* HZO (space group Pc), pair made of a magnesium-for-hafnium substitution and a nitrogen-for-oxygen substitution, polar orthorhombic phase, Hf and Zr in alternate (001) planes, charge +2, spin 1/2, on the O site with 2 Hf and 1 Zr at a mean 2.11 Å, about C1 symmetry, nucleus: Hf with 6 O at 2.06 to 2.24 Å and 1 N at 2.31 Å, 2.31 Å from the atom with the most spin: PBEsol on HSE06 geometries atomic spin population (Voronoi partitioning) 0.009 electrons
* monoclinic hafnium dioxide, lutetium-for-hafnium substitution, charge +1, spin 1, about C1 symmetry, nucleus: Hf with 7 O at 2.04 to 2.23 Å, 2.14 Å from the atom with the most spin: HSE06 (remark: a lower, rearranged state exists) atomic spin population (Voronoi partitioning) -0.014 electrons, s contribution to the site's PAW-sphere spin magnetisation -0.001 electrons, p-projected spin magnetization within the atom's PAW sphere -0.001 electrons, d-orbital spin population in the atom's PAW sphere -0.015 electrons
* baddeleyite (zirconium oxide), pair made of a fluorine-for-oxygen substitution and a titanium-for-zirconium substitution, charge 0, spin 1/2, on the O site with 3 Zr at a mean 2.09 Å, about C1 symmetry, nucleus: Zr with 7 O at 2.07 to 2.26 Å, 3.41 Å from the atom with the most spin: HSE06 atomic spin population (Voronoi partitioning) 0.003 electrons, s contribution to the site's PAW-sphere spin magnetisation 0.001 electrons, d-orbital spin population in the atom's PAW sphere 0.002 electrons
* zinc-blende GaAs (space group F-43m), B on Ga's site next to a vacancy of Ga, charge -2, spin 1/2, about Cs symmetry, nucleus: Ga with 4 As at 2.44 to 2.50 Å, 2.5 Å from the atom with the most spin, mean of 2 alike: DD-PBE0 on HSE06 geometries atomic spin population (Voronoi partitioning) 0.014 electrons
* α-Al2O3 (space group R-3c), Ga on Al's site next to Si on Al's site, charge 0, spin 1/2, about C3 symmetry, nucleus: Al with 6 O at 1.83 to 2.00 Å, 3.77 Å from the atom with the most spin, mean of 3 alike: r2SCAN on HSE06 geometries (remark: this charge is never the stable one) atomic spin population (Voronoi partitioning) 0.002 electrons
* beta-silicon nitride (space group P6$_{3}$/m), rhodium at an interstitial site, charge -2, spin 1/2, about C3h symmetry, nucleus: Rh with 3 Si at 2.45 to 2.47 Å and 3 N at 2.55 to 2.58 Å, part of the defect and with the most spin: PBEsol on HSE06 geometries (remark: this charge is never the stable one) atomic spin population (Voronoi partitioning) 0.288 electrons
* carbon (space group Fd-3m), substitutional cobalt atom, charge 0, spin 1/2, about C2v symmetry, nucleus: Co with 4 C at 1.73 to 1.75 Å, part of the defect and with the most spin: r2SCAN on HSE06 geometries atomic spin population (Voronoi partitioning) 0.506 electrons
* 4H-silicon carbide (space group P6$_{3}$mc), pair made of a boron-for-silicon substitution and a carbon antisite on the silicon site, 4H polytype, charge 0, spin 1/2, on the quasi-cubic site of Si and the quasi-cubic site of Si, about C1 symmetry, nucleus: Si with 4 C at 1.88 to 1.92 Å, 4.31 Å from the atom with the most spin: HSE06 atomic spin population (Voronoi partitioning) 0.013 electrons, s contribution to the site's PAW-sphere spin magnetisation 0.002 electrons, p-projected spin magnetization within the atom's PAW sphere 0.007 electrons, d-orbital spin population in the atom's PAW sphere 0.001 electrons
* germanium, pair made of a substitutional gallium atom and a monovacancy, at the measured lattice, charge 0, spin 1/2, about Cs symmetry, nucleus: Ge with 3 Ge at 2.48 to 2.53 Å, 3.58 Å from the atom with the most spin, mean of 2 alike: PBEsol on HSE06 geometries (remark: sensitive to the k-mesh) atomic spin population (Voronoi partitioning) 0.029 electrons
* α-quartz silicon dioxide, pair made of a boron-for-silicon substitution and a hafnium-for-silicon substitution, charge 0, spin 1/2, about C1 symmetry, nucleus: Si with 4 O at 1.60 to 1.61 Å, 4.26 Å from the atom with the most spin: PBEsol on HSE06 geometries atomic spin population (Voronoi partitioning) 0.001 electrons
* silicon, pair made of a substitutional selenium atom and nickel at an interstitial site, charge +1, spin 1/2, about Cs symmetry, nucleus: Si with 1 Ni at 2.31 Å, 3 Si at 2.34 to 2.36 Å and 1 Se at 2.68 Å, 4.21 Å from the atom with the most spin, mean of 2 alike: PBEsol on HSE06 geometries (remark: probably depends on the cell's size) atomic spin population (Voronoi partitioning) 0.062 electrons
* hexagonal lanthanum(III) oxide (space group P-3m1), antimony-for-lanthanum substitution, charge +1, spin 1/2, about C3v symmetry, nucleus: La with 7 O at 2.40 to 2.75 Å, 5.65 Å from the atom with the most spin, mean of 3 alike: DD-PBE0 on HSE06 geometries (remark: this charge is never the stable one) atomic spin population (Voronoi partitioning) 0.001 electrons